Calculated properties

compound; case; method; remark; net AIM charge on the molecule [e]; longest molecular bond length [Å]; Δr_max of the host atoms [Å]; host strain energy [eV]
amorphous SiO2 (low density); one H2O molecule, static, min.-energy site, 1 cell, d(center–nearest atom) = 2.69 Å in pristine glass, min. contact d(H···O) = 2.11 Å; r2SCAN+rVV10; the glass is a bond-switching model; 0.00; 0.968; 0.19; 0.09